DFT-r2SCAN run on BaF₈Hg₂Tc (space group P1̄, No. 2) finished: number of electrons in occupied 5p states per Ba atom = 6.0, VBM-referenced center of mass of the occupied Ba 5p partial DOS = -11.15 eV, number of electrons in occupied 5d states per Hg atom = 9.9, VBM-referenced center of mass of the occupied Hg 5d partial DOS = -5.59 eV, number of electrons in occupied 4d states per Tc atom = 4.5, VBM-referenced center of mass of the occupied Tc 4d partial DOS = -3.34 eV
r2SCAN+rVV10 run on Ba3Sn2N2 (space group P21/m) finished: number of electrons in occupied 2p states per N atom = 4.5, barycentre of the filled part of the N 2p band referenced to the Fermi energy = -1.88 eV
r2SCAN+rVV10 run on RbNaCd2Cl6 (space group C2/c) finished: number of electrons in occupied 4p states per Rb atom = 6.0, VBM-referenced center of mass of the occupied Rb 4p partial DOS = -8.37 eV, number of electrons in occupied 4d states per Cd atom = 10, VBM-referenced center of mass of the occupied Cd 4d partial DOS = -6.68 eV, number of electrons in occupied 3p states per Cl atom = 5.7, VBM-referenced center of mass of the occupied Cl 3p partial DOS = -1.23 eV
r2SCAN+rVV10 run on AuBr₄Cs₈I₃ (space group R3̄m, No. 166) finished: number of electrons in occupied 4p states per Br atom = 5.8, VBM-referenced center of mass of the occupied Br 4p partial DOS = -1.34 eV